Crystal  Symmetry  Case  Theory  Remark  log10(D_defect,a / cm² s⁻¹) at 300 °C
Si2Zr  Cmcm  Zr_i center  r2SCAN + transition-state theory with r2SCAN vibrations  this method missed its lab check on diffusion in compounds; a lower path may exist  -7.6